Computed values

We ran the study of a defect (r2SCAN+rVV10, along one configuration coordinate) on a phosphorus substitutional on sulfur in Al1 Ga1 Li2 S5 Zn1 [C222, No. 21] and found that its defect's Huang-Rhys factor is 18.5 and its room-temperature width of the acceptor's emission band is 0.45 eV.

We ran the study of a defect (r2SCAN+rVV10, along one configuration coordinate) on Ge on As's site in AlAs [P63mc] and found that its defect's Huang-Rhys factor is 7.0 and its room-temperature width of the acceptor's emission band is 0.30 eV.

We ran the study of a defect (r2SCAN, along one configuration coordinate) on a selenium substitutional on bromine in Br3 Sb1 Sr3 [Pmma, No. 51] and found that its defect's Huang-Rhys factor is 24.2 and its room-temperature width of the acceptor's emission band is 0.33 eV.

We ran the study of a defect (r2SCAN+rVV10, along one configuration coordinate) on a germanium substitutional on arsenic in As1 S3 Sb1 [Pnma, No. 62] and found that its defect's Huang-Rhys factor is 17.7 and its room-temperature width of the acceptor's emission band is 0.39 eV.